{"formula": "MnNi₂Sb", "sg": "P4/mmm", "case": "same cell size and shape as MnNi₂As", "xc": "SOGGA11", "magnetic moment per atom [μ_B/atom]": 0.00, "lab value": "unstrained MnNi2Sb (Fm-3m): saturation moment per atom = 0.825 μB"}